{"compound": "non-crystalline HfO2 with 6.7 surface OH groups per square nanometer", "system": "reaction O-H* + HfCp2Me2 → O-Hf(C5H5)Me2* + CpH (HfCp2Me2 = bis(cyclopentadienyl)dimethylhafnium) at a full inhibitor layer of butanethiol (bound by BuSH + OH* → C4H9S* + H2O; 3.3 per nm²), less one molecule per cell,, supercell area of 1.19 nm²", "method": "r2SCAN+rVV10", "remark": "one patch of a glass that a learned potential made", "partial charge of the reacting O atom at the transition state from Bader analysis [e]": -1.29, "partial charge of the reacting H atom at the transition state from Bader analysis [e]": 0.43, "partial charge of the reacting Hf atom at the transition state from Bader analysis [e]": 2.32, "partial charge of the reacting C atom at the transition state from Bader analysis [e]": -0.19}
{"compound": "bare Si(100), with buckled dimers (p(2×2))", "system": "C atom (bonded to 2 O and C, and to Si of the surface) of intact adsorbed CF3COOH, coverage 0.85 per nm²", "method": "r2SCAN ΔSCF on r2SCAN+rVV10 geometries", "remark": "not checked against measurements; at best metastable, as a reacted form is lower", "ΔE_B(C 1s) relative to C coordinated by 2 O and one C in CF3COOH gas [eV]": -4.13, "initial-state C 1s binding energy shift with respect to C bound to 2 O and another C in gaseous CF3COOH [eV]": -0.85, "final-state contribution to the C 1s core-level shift relative to C bonded to 2 O and C in gas-phase CF3COOH [eV]": -3.28}
{"compound": "amorphous hydrogenated silicon carbonitride (a-SiCN:H) containing 21 at.% hydrogen (Si46N32C26H28 model)", "system": "reaction Si-H + NH3 → Si-NH2 + H2 of one molecule with one Si-H bond, local environment of one 1.49 Å bond selected for an energetically low transition state: target Si linked to 1 H and 3 C, outgoing H to 1 Si", "method": "PBE0-D3(BJ) on r2SCAN+rVV10 geometries", "remark": "the glass is a bond-switching model; this glass's gap and easiest reactions may be those of defects; the highest of 2 saddles", "calculated zone-center band gap of the transition-state supercell [eV]": 4.30}
{"compound": "the reaction cyclo[CCCH(O)CHCH]* → CCHCHCH(C)O* on Ru(10-11)", "method": "harmonic transition-state theory on RPBE//rev-vdW-DF2", "remark": "the saddle has no imaginary mode on a rigid slab; DFT didn't follow the whole path", "log10 of the forward rate coefficient in s⁻¹ at 200 °C": 11.7, "log10 of the forward rate coefficient in s⁻¹ at 300 °C": 12.1, "log10 of the forward rate coefficient in s⁻¹ at 400 °C": 12.4, "base-10 logarithm of the reverse reaction rate constant in s⁻¹ at 300 °C": 4.1}
{"compound": "NH3* + Cl* → NH2* + HCl* over Rh(111) at an Cl precoverage of 4.0 per nm²", "system": "A = 1.01 nm²", "method": "r2SCAN+rVV10//rev-vdW-DF2", "remark": "the same calculation in rev-vdW-DF2 missed its lab check on clean surfaces' barriers; an adsorbed state may be short-lived; only an estimate, as no saddle converged; the slab's lower magnetic state isn't used", "activation energy of the reverse reaction from the separately adsorbed products [eV]": 0.22}
{"compound": "the gas-phase dissociative electron attachment e⁻ + Hdmamp → (CH3)2NCH2C(CH3)2 + OH⁻", "system": "parent molecule: 1-dimethylamino-2-methyl-2-propanol", "method": "B2GP-PLYP-D3(BJ)//ωB97X-D3(BJ)", "remark": "not checked against measurements", "thermodynamic threshold (T = 0 K) [eV]": 2.19}
{"compound": "an isolated pair of neutral Ge and Ir atoms", "system": "lowest electronic state found, head-on collision, by centre-of-mass energy", "method": "scalar-relativistic r2SCAN", "remark": "not checked against measurements; lacks spin-orbit coupling, which matters here", "distance of closest approach at 1 eV [Å]": 1.711, "distance of closest approach at 3 eV [Å]": 1.662, "distance of closest approach at 10 eV [Å]": 1.543, "distance of closest approach at 30 eV [Å]": 1.367, "distance of closest approach at 100 eV [Å]": 1.131}
{"compound": "aqueous cleavage of the Si-O bond of SiF3-OSO2OH (a cluster model of SiO2 in sulfuric acid) by H3PO4", "system": "explicit solvation by 3 further H2O, 1 mol dm⁻³ etchant, by an associative mechanism", "method": "ωB97M-V/C-PCM//B3LYP-D4", "remark": "this method missed its lab check", "G_rel of the reactant complex (RC) at 25 °C, with the infinitely separated reactants set to zero [kJ/mol]": -31.5, "Gibbs free energy of the first transition state (Si-O bond formation) relative to the separated reactants at 25 °C [kJ/mol]": -20.4, "G(first intermediate, adduct) − G(separated reactants) at 25 °C [kJ/mol]": -46.7, "G(TS2) − ΣG(isolated reactants) for the Si–O bond-forming step at 25 °C [kJ/mol]": -21.6, "relative free energy at 25 °C of the adduct formed as the second intermediate, with the sum of the isolated reactants set to zero [kJ/mol]": -53.3, "free energy of the third transition state (Si-O bond breaking with hydrogen transfer) with respect to the isolated reactants at 25 °C [kJ/mol]": -14.0}
{"compound": "Ca/Hf co-substituted wurtzite AlN with cation-site fractions of 8.33% Ca and 8.33% Hf", "system": "(0001) growth plane, +1% biaxial strain, disorder represented by a single quasi-random Al40Ca4Hf4N48 supercell", "method": "r2SCAN meta-GGA", "remark": "not checked against measurements", "v_L along c at constant D [km s⁻¹]": 8.73}
{"compound": "bare Ir(111)", "system": "C atom (bonded to H and 2 C, and to Ir of the surface; C-C 1.48 to 1.52 Å, C-surface Ir 2.12 Å; one of 3 alike) of intact adsorbed CpH, coverage 0.98 per nm²", "method": "r2SCAN ΔSCF on r2SCAN+rVV10 geometries", "remark": "not checked against measurements", "core-level C 1s binding-energy shift (relative to C bonded to H and 2 C in gaseous CpH, 1.35 and 1.46 Å from its heavy neighbours, after adding the adsorbate-free surface's work function) [eV]": -1.16, "initial-state part of the C 1s shift (relative to C bonded to H and 2 C in gaseous CpH, 1.35 and 1.46 Å from its heavy neighbours, after adding the adsorbate-free surface's work function) [eV]": 1.96, "final-state (screening) part of the C 1s shift (relative to C bonded to H and 2 C in gaseous CpH, 1.35 and 1.46 Å from its heavy neighbours, after adding the adsorbate-free surface's work function) [eV]": -3.12}
{"compound": "gas-phase ion-pair formation e⁻ + TiMe → Ti⁺ + CH3⁻ + e⁻", "method": "CCSD(T)//ωB97X-D3(BJ)", "remark": "not checked against measurements", "thermodynamic threshold (T = 0 K) [eV]": 9.02}
{"compound": "alpha-quartz SiO2", "space_group": "P3221", "system": "Zn on Si's site, net spin 1 μB at charge +1 and 0 μB at charge 0, in a metastable form at charge +1", "method": "r2SCAN meta-GGA", "remark": "it has rearranged away from the named sites; the same atoms are lower as another defect; the spin is unsure; this method missed its lab check", "(1+/0) donor level above the valence band [eV]": 0.24, "(1+/0) donor level below the conduction band [eV]": 6.37}
{"compound": "gaseous VCl3(OEt)⁻", "system": "triplet, anion of: trichloro(ethoxo)vanadium", "method": "ωB97X-D3(BJ)", "Hirshfeld partial charge on vanadium [e]": 0.29, "Hirshfeld charge per Cl atom [e]": -0.33, "q_Hirshfeld(OEt) [e]": -0.29, "V Hirshfeld spin population": 1.81, "Hirshfeld spin population per Cl atom": 0.06, "net Hirshfeld spin of the OC2H5 fragment": 0.04}
{"compound": "HfZrO4 (hafnium zirconium oxide)", "space_group": "#7", "system": "As at an interstitial site, chemically ordered alloy, most stable configuration on the diffusion path", "method": "DFT (PBEsol)", "remark": "a rival form or path lies close; not checked against measurements", "relaxation volume of the defect with charge -1, electron chemical potential at the VBM [Å³]": 22.1, "relaxation volume of the defect with charge -1, electron chemical potential at the CBM [Å³]": 19.9}
{"compound": "anatase phase of TiO2", "system": "(001)-oriented film under -0.5% biaxial strain, space group I41/amd, axes of the ideal anatase cell with a ≤ b", "method": "DFT (PBEsol)", "remark": "the same calculation in r2SCAN+rVV10 missed its lab check; r2SCAN+rVV10 missed a lab check of how strain shifts anatase's soft mode", "frequency of the a-polarised soft phonon [cm-1]": 235, "soft-mode frequency along the b axis [cm-1]": 235, "soft-mode frequency ω_s in the c direction [cm-1]": 324, "relative weight of the soft mode in the phonon part of the permittivity (E ∥ a)": 0.78, "proportion of the ionic dielectric response along b arising from the soft phonon": 0.78, "ratio of the soft-mode dielectric strength to the ionic permittivity along c": 1}
{"compound": "amorphous oxide with a metal composition of In:Ga:Zn = 3:1:1", "system": "O atom (neighbours Zn at 1.94 Å (which has 4 O), In at 2.07 Å (6 O), In at 2.14 Å (5 O)), pristine structure from quench run 1, 1 eV line broadening, absolute energy scale set by the measured peak of ZnO", "method": "r2SCAN with a full core hole", "remark": "not checked against measurements; a learned potential made the glass", "X-ray absorption cross-section σ at O K-edge peak 1 of 3 [Mb]": 1.04, "maximum cross-section σ_max of O K-edge absorption peak 2 of 3 [Mb]": 0.65, "O K-edge absorption cross section at the 3rd of 3 peaks [Mb]": 0.54}
{"compound": "the gas-phase ion-pair formation e⁻ + InMeI → InI⁺ + CH3⁻ + e⁻", "method": "r2SCAN-D4//ωB97X-D3(BJ)", "remark": "not checked against measurements", "thermodynamic threshold (T = 0 K) [eV]": 9.49}
{"compound": "β-Si3N4", "space_group": "P63/m", "system": "Al on Si's site next to Si on N's site, charge +2, C1 symmetry, atom: the defect's Al, with 4 N as neighbours", "method": "r2SCAN meta-GGA", "ω_E (stiffest axis, all other atoms clamped) [cm-1]": 567, "second-highest vibrational wavenumber from the single-atom partial Hessian (all other atoms frozen) [cm-1]": 488, "Einstein wavenumber along the softest principal axis (all other atoms fixed) [cm-1]": 358}
{"compound": "InGaZnO4 (amorphous, low density, 5.53 g/cm³)", "system": "O atom (bonded to 2 In, 1 Ga and 1 Zn at 1.92 to 2.31 Å), undefected host, quenched structure no. 2", "method": "r2SCAN meta-GGA", "remark": "such values missed their lab check; a learned potential made the glass", "NQCC C_Q for ¹⁷O [MHz]": 4.08, "electric field gradient asymmetry parameter": 0.76}
{"compound": "amorphous oxide with a metal composition of In:Ga:Zn = 2:1:1", "system": "Zn atom (bonded to 4 O; 3.11 Å from the defect) at an O vacancy holding one H (charge -1; as H on metal; the missing O was bonded to 1 In and 2 Ga; nearest metals Ga at 1.9 Å, In at 2.0 Å, Ga at 2.7 Å, Zn at 3.1 Å and Zn at 3.3 Å)", "method": "r2SCAN meta-GGA", "remark": "not checked against measurements; a learned potential made the glass; it may ionize in a larger cell; metals trap two of the electrons, and in HSE06 such forms are almost never as stable as charge +1; without the cell's charged background, about 0.2 eV higher per unit of positive charge; with the core hole its sign may differ", "initial-state Zn 1s core-level shift (CLS) from the mean Zn binding energy in the defect-free film [eV]": -0.10, "ΔE_B(Zn 1s, initial state) with respect to the same site in the defect-free cell [eV]": 0.13}
{"compound": "indium zinc oxide (amorphous, 2 In per 1 Zn)", "system": "O atom (neighbours In at 2.11 Å (which has 6 O), In at 2.20 Å (6 O), In at 2.22 Å (6 O), In at 2.58 Å (4 O); 2.79 Å from the defect) at an O vacancy holding one H (charge +1; as H on metal; the missing O was bonded to 3 In; nearest metals In at 2.0 Å, In at 2.1 Å, In at 2.8 Å, In at 3.3 Å and In at 3.7 Å)", "method": "LAK ΔSCF on r2SCAN geometries", "remark": "not checked against measurements; a learned potential made the glass; without the cell's charged background, about 0.2 eV higher per unit of positive charge", "O 1s XPS binding energy shift vs. the mean over O atoms in the defect-free film [eV]": 0.05}
{"compound": "reaction Ta((CH3)3CN)(N(CH3)2)2N* → Ta((CH3)3CN)(N(CH3)2)N* + N(CH3)2* on N-terminated ε-TaN(10-11)", "method": "RPBE//rev-vdW-DF2", "remark": "this method puts whole depositions too far uphill", "surface reaction energy ΔE, each adsorbate in its own cell [eV]": -0.71}
{"compound": "the gas-phase dissociative ionization e⁻ + MePO3H2 → CH3P(O)OH + OH⁺ + 2 e⁻", "system": "parent molecule: methylphosphonic acid", "method": "PBE0-D3(BJ)//ωB97X-D3(BJ)", "remark": "not checked against measurements", "thermodynamic threshold (T = 0 K) [eV]": 17.88}
{"compound": "amorphous oxide with a metal composition of In:Ga:Zn = 2:2:1", "system": "Ga atom (bonded to 4 O at 1.82 to 1.92 Å), undefected host, quenched structure no. 5", "method": "r2SCAN meta-GGA", "remark": "such values missed their lab check; a learned potential made the glass", "⁷¹Ga NMR quadrupolar coupling parameter C_Q [MHz]": -19.5, "electric field gradient asymmetry parameter": 0.89}